Simulation summary

crystal, system, method, remark, result
bare Mo(110) surface versus an amorphous Si3N4 surface with 4.3 NH2 per nm² and 4.3 NH per nm², "initial uptake of MoCl5 after the inhibitor 1-hexyne (100 Pa; a layer with a one-molecule gap in each cell wherever it stays), under 10 Pa of precursor", transition-state theory on r2SCAN+rVV10 (no better than guessing on published processes), "this method missed its lab check on sticking probabilities; first steps on ideal surfaces, not a film's selectivity; one patch of a glass that a learned potential made; the limits are for a further step that takes 1 s or no time; the slab has a lower form; this approach missed its lab check on selectivity; uptake on Mo(110) is rough; uptake on Si3N4 may be too high", "lower bound on the uptake rate on Mo(110) relative to that on Si3N4 at 400 °C, as log10 -2.8; lower bound on the uptake rate on Mo(110) relative to that on Si3N4 at 550 °C, as log10 -5.1; upper bound on log10 of the uptake-rate ratio, Mo(110) to Si3N4, at 400 °C -0.2; upper bound on log10 of the uptake-rate ratio, Mo(110) to Si3N4, at 550 °C -0.3"
Si(001)-2×1 with all other surface sites capped by H, "band of the Ge-Si stretch of SiH2 bonded to C and Ge (one mode per cell) at the reacting site after the step SiH3CH3(g) → SiH2CH3* + H* (at the two atoms of one dimer (bare Ge and bare Ge)), in-plane cell area of 2.4 nm²", DFT-PBEsol, the product may have lower forms, harmonic frequency ω 333 cm⁻¹
MoCp adsorbed on Mo(110), -, r2SCAN+rVV10//rev-vdW-DF2, the same calculation in rev-vdW-DF2 missed its lab check, formation energy w.r.t. Mo(s) + CH4(g) + H2(g) 5.26 eV
"Al single atom + V_S(top) + V_S(bottom), nearest pair, in free-standing 1T-PtS2 monolayer", at the minimum-energy position, r2SCAN+rVV10, a lower state that displaces an atom of the sheet isn't counted, vertical distance from the sheet midplane 0.68 Å; q_Bader(Al) 2.33 e; site-projected moment of Al (Hirshfeld scheme) 0.00 Bohr magnetons; total magnetisation 1 Bohr magnetons; nearest-neighbour Al–S distance 2.22 Å; nearest-neighbour Al–Pt distance 2.29 Å
Ta-site Mg in amorphous TaC, averaged over sites, RPBE on r2SCAN geometries, not checked against measurements; a learned potential made the glass; other atoms move most in some hops; some hops don't start from their lowest state; only 2 sites gave a value; sites were chosen for an easy hop of the host's atom, E_m into a neighbouring V_Ta 0.76 eV; relative activation energy for vacancy hopping vs Ta (barrier difference less binding) -0.75 eV
"Rh(acac)(CO) + CH3OH → RhH(CH3O)(acac)(CO) (oxidative addition, gas phase)", acac: acetylacetonate, r2SCAN-D4//ωB97X-D3(BJ), the same calculation in ωB97M-V missed its lab check on activation energies, "Δ‡H at 298 K (singlet PES, referenced to separated reactants) -25.7 kJ mol⁻¹"
aqueous equilibrium [Cr(H2O)6]³⁺ + C2H4O7P2⁴⁻ ⇌ [Cr(C2H4O7P2)(H2O)4]⁻ + 2 H2O, "ligand, in any protonation state: 1-hydroxyethane-1,1-diphosphonate", PBE0-D3(BJ)/SMD//B3LYP-D4 with no outer waters, the same calculation in ωB97M-V/SMD missed its lab check; the method's mean absolute error on like measurements is 8.8 log units, log₁₀ K_bind (25 °C) 53.9
hydrogen transfer to the surface (SiH4* → SiH3* + H*) on Si-terminated C54-TiSi2(111) with an initial Br adatom density of 8.8 nm⁻², in-plane cell area 1.36 nm², r2SCAN+rVV10//rev-vdW-DF2, "the same calculation in rev-vdW-DF2 missed its lab check on clean surfaces' barriers; the layer has a lower arrangement that the search missed; the barrier may be too high, as the path starts above the reactants' lowest state; the surface itself rearranges; counts from the reactant's rearranged layer; the top may be too high, as its layer is in a higher form than the reactant's; the search may have missed a lower arrangement of the layer; may include a further rebuilding of the surface; the layer is metastable; the clean surface's value is doubtful", "TS energy shift, covered minus clean surface, gas-referenced 1.29 eV"
breakdown of Ru(PF3)5 already adsorbed on ruthenium (0001) into Ru(PF3)4* and PF3*, -, RPBE//rev-vdW-DF2, the saddle is mainly another motion than the bond's breaking, apparent activation energy relative to the gas-phase reactant 2.06 eV
amorphous indium gallium zinc oxide with an atomic ratio of In:Ga:Zn = 1:3:2, "Ga atom (with a share of the trapped electrons; neighbours O at 1.83, 1.86 and 1.92 Å; nearest metal Ga at 2.40 Å; 1.61 Å from the defect) at an O vacancy holding one H (charge -1; as H on metal; the missing O was bonded to 3 Ga; nearest metals Ga at 1.6 Å, Ga at 1.8 Å, Ga at 2.1 Å, Ga at 3.4 Å and Ga at 3.6 Å)", DFT-r2SCAN, "not checked against measurements; a learned potential made the glass; metals trap two of the electrons, and in HSE06 such forms are almost never as stable as charge +1; without the cell's charged background, about 0.2 eV higher per unit of positive charge; with the core hole its sign may differ", "Ga 1s binding energy shift in the initial-state approximation, relative to the Ga mean in the pristine film -0.58 eV; Ga 1s binding energy shift in the initial-state approximation, relative to the same atom without the defect -0.19 eV"
aqueous [MoF5(H2O)], "octahedral, doublet", B3LYP-D4/C-PCM with no outer waters, -, highest normal-mode frequency (harmonic) 3766 cm⁻¹
anatase polymorph of TiO2 with 1 O-site vacancy and substitution of 2 Ti by Al per 12 formula units, "lowest-energy configuration in the search, zero-stress geometry, symmetry C2/m, a ≤ b along the parent anatase axes, single-domain crystal at constant strain, 0 K", r2SCAN+rVV10 with PBEsol's Born charges and ε∞, this method missed its lab check, average static dielectric constant 30.6; zero-frequency relative permittivity along a 32.3; total (electronic + ionic) dielectric constant along b 38.4; total (ionic + electronic) dielectric constant in the c direction 21.0
the reaction Co(PF2)(PF3)* → Co(PF2)* + PF3* on Al/Co-terminated CoAl(110), -, optB88-vdW//rev-vdW-DF2, the same calculation in rev-vdW-DF2 missed its lab check; the saddle has no imaginary mode on a rigid slab; an earlier saddle may be higher, forward activation barrier from the adsorbed reactant 0.19 eV
a-SiO2 with OH:Si = 1:6 (Si36O75H6 cell), "one NH3 molecule, one amorphous cell, at the diffusion path's bottleneck, nearest atom 0.6 Å from its center in the gas-free matrix, minimum penetrant–matrix distance H–O 2.01 Å", transition-state theory on r2SCAN+rVV10, not checked against measurements; the glass is a bond-switching model; may hold only below about 10^-1 Pa; what the saddle joins is unconfirmed; the barrier is only a lower bound for its path; a lower path may be missing; uncertain by an order of magnitude or more; a real film may be far more permeable, "log10 permeability coefficient (mol m⁻¹ s⁻¹ Pa⁻¹) for that cell at 25 °C, dilute gas -26.1"
wz-GaN with a cation-site B concentration of 25%, "fully relaxed, one Ga36B12N48 SQS, uniform switching through the layered hexagonal (P6_3/mmc) structure", HSE06 on r2SCAN+rVV10 geometries, not checked against measurements, barrier height for polarization switching 338.1 meV per formula unit
amorphous SiO2 with 4.1 OH per nm², "etch step (*O)3SiF + HCOOH(g) → (*O)2SiF(OCHO) + *OH (HCOOH breaking the Si-O back bond), at the Si that starts bonded to F at 1.59, O at 1.60, O at 1.61 and O at 1.63 Å, whose 1.63 Å bond breaks, 1.45 nm² cell", r2SCAN+rVV10, "not checked against measurements; one patch of a glass that a learned potential made; one site of one small amorphous model; the reference surface relaxed to a lower form; the surface is metastable, as it has a lower form", "E_ads of the reactant (negative if bound) -0.85 eV; product energy relative to the separated reactants -0.90 eV; reaction energy E_rxn of product formation at the best site located, referenced to infinitely separated reactants -1.13 eV"
"Li adatom on free-standing graphene with a H-passivated six-atom pore (one ring missing), one H on each of the 6 rim atoms", -, RPBE on r2SCAN+rVV10 geometries, the same calculation in r2SCAN+rVV10 missed its lab check, "transition-state energy for penetration relative to the free atom 0.12 eV; transition-state energy for passing through the sheet, relative to an adatom on the pristine sheet 1.15 eV"
gas-phase dissociative electron attachment e⁻ + Ga(C5Me5)Me2 → Ga(C5Me5)Me + CH3⁻, -, PBE0-D3(BJ)//ωB97X-D3(BJ), not checked against measurements, thermochemical reaction threshold ΔE(0 K) 3.02 eV
a-HfO2/a-InGa3Zn2O8 stack, Zn atom (bonded to 2 O at 1.91 to 1.98 Å and 1 In at 2.76 Å; 1.6 Å from the defect's centre; 3.3 Å into the amorphous InGa3Zn2O8 from the interface) at an O vacancy (charge 0; 2.5 Å into the amorphous InGa3Zn2O8 from the interface) in a stack, DFT-HSE06, one small model of the interface, "zinc partial atomic charge (IAO scheme, ground state) 1.32 e"
amorphous indium gallium zinc oxide with an atomic ratio of In:Ga:Zn = 3:1:2, "O atom (bonded to 3 In and 1 Ga at 1.89 to 2.32 Å), quenched sample no. 6, free of defects", r2SCAN with semicore states, such values missed their lab check; a learned potential made the glass, ¹⁷O quadrupolar coupling constant C_Q 1.61 MHz
reaction HI* → H* + I* on Si-terminated TiSi(210) (axes b < c < a), -, RPBE//rev-vdW-DF2, not checked against measurements, "reaction energy E_rxn, non-interacting separate adsorbates -0.94 eV"
amorphous In-Zn oxide (In:Zn = 1:3), "Zn atom (bonded to 4 O at 1.96 to 2.01 Å), defect-free, quenched sample 3", HSE06 on r2SCAN geometries, such values missed their lab check; a learned potential made the glass, C_Q(⁶⁷Zn) 9.0 MHz
conversion of CuI(g) and CH3(g) into Cu(g) and CH3I(g) via abstraction, -, CCSD(T)//ωB97X-D3(BJ), the same calculation in ωB97M-V missed its lab check on transition metals' reaction enthalpies, enthalpy of reaction at 298 K 41.4 kJ mol⁻¹
fluorinated α-Al2O3(0001) with 15.3×10¹⁴ F/cm², "ligand transfer F* + SiCl4 → Cl* + SiFCl3, which hands Cl to a top Al atom (originally bonded to 3 O and 3 F), surface area of 1.37 nm² per cell", transition-state theory on ωB97M-V//r2SCAN+rVV10, r2SCAN+rVV10 missed its lab check on barriers; a higher saddle may lie on the way; a surface atom is also pulled from its site, "log10 of the rate per empty site in s⁻¹ for gas-phase reactant at 1 Torr crossing the barrier at 150 °C -32.4; log10 of the rate per empty site in s⁻¹ for gas-phase reactant at 1 Torr crossing the barrier at 250 °C -25.9; log10 of the rate per empty site in s⁻¹ for gas-phase reactant at 1 Torr crossing the barrier at 350 °C -21.4; log10 k_ads→TS (s⁻¹) at 150 °C, adsorbed state as reactant -25.1; log10 k_ads→TS (s⁻¹) at 250 °C, adsorbed state as reactant -17.9; log10 k_ads→TS (s⁻¹) at 350 °C, adsorbed state as reactant -13.0"